First-principles data

When orthorhombic Ba1 Ga1 in Pnma, no. 62 is calculated with r2SCAN, the R(450 nm) is 53 %, the R(550 nm) is 52 %, the R(633 nm) is 50 % and the R(650 nm) is 49 %.